Calculated properties

Q: What does ωB97X-D3(BJ) give for gaseous YH(tBu)2 (name: bis(tert-butyl)hydridoyttrium)?
A: The Y-H distance (center to ligand) is 2.027 Å, the Y-C distance (center to ligand) is 2.309 Å, the C-Y-C angle is 120 degrees, the smallest C-Y-H angle is 118 degrees and the largest C-Y-H angle is 119 degrees.